Q: What does hybrid DFT (HSE06) give for CoMn₂Zn (space group P4mm, No. 99)?
A: The ΔHf is -0.02 eV per atom.

Q: What does DFT (r2SCAN) give for Cu₂RhTi (space group P4/nmm, No. 129)?
A: The ΔHf is -0.35 eV per atom.

Task: estimate the DFT (r2SCAN) result for As₂Ga₇P₂Sb₃ (space group R3m, No. 160).
Answer: ΔHf -0.32 eV per atom

Task: estimate the DFT (r2SCAN) result for Te₂V₃ (space group I4/mmm, No. 139) (remark: doubtful: it includes the strain energy of another functional's geometry).
Answer: ΔHf -0.23 eV per atom

Q: What does TM give for C₂Hf₂NbTi (space group Pm, No. 6) (remark: doubtful: it includes the strain energy of another functional's geometry)?
A: The ΔHf is -0.69 eV per atom.

Q: What does DFT (r2SCAN) give for Fr₂I₅NbSe (space group I4mm, No. 107)?
A: The ΔHf is -1.28 eV per atom.

Task: estimate the DFT (PBEsol) result for NZr₆ (space group P-31m, No. 162).
Answer: ΔHf -0.57 eV per atom

Task: estimate the hybrid DFT (HSE06) result for B₃GaInSb₅ (space group Cm, No. 8) (remark: doubtful: it includes the strain energy of another functional's geometry).
Answer: ΔHf 0.27 eV per atom